DFT results

| crystal | symmetry | functional | result |
|---|---|---|---|
| intermetallic Ba₃MgZn₂Cu₆ | C2/m, monoclinic | DFT-r2SCAN | E_mix (ref. BaMgCu₂ and BaZnCu₂, both R3̄m) 5.866 meV atom⁻¹ |
| BaHOBr | P63mc | HLE16 | calculated energy band gap 6.54 eV |